First-principles data

interstitial H in amorphous In-Sc oxide (In:Sc = 5:1) by HISS (remark: a learned potential made the glass; not checked against measurements; some of its traps are shallow in r2SCAN, and may ionise in a larger cell) -> site-to-site spread (1σ) in the energy of an OH group next to two trapped electrons, referenced to the hydride, for charge state -1 0.55 eV
H interstitial in amorphous In-Sn-O (In:Sn = 1:1) by r²SCAN (remark: a learned potential made the glass; not checked against measurements; some of its traps are shallow in r2SCAN, and may ionise in a larger cell) -> site-to-site spread (1σ) in the energy of an OH group next to two trapped electrons, referenced to the hydride, for charge state -1 0.51 eV
H interstitial in 4:1:1 (In:Sn:Zn) amorphous In-Sn-Zn oxide by HSE (remark: a learned potential made the glass; not checked against measurements; some of its traps are shallow in r2SCAN, and may ionise in a larger cell) -> site-to-site spread (1σ) in the energy of an OH group next to two trapped electrons, referenced to the hydride, for charge state -1 0.54 eV
H interstitial in amorphous In-Nb-O (In:Nb = 5:1) by HSE (remark: a learned potential made the glass; not checked against measurements; some of its traps are shallow in r2SCAN, and may ionise in a larger cell) -> site-to-site spread (1σ) in the energy of an OH group next to two trapped electrons, referenced to the hydride, for charge state -1 0.36 eV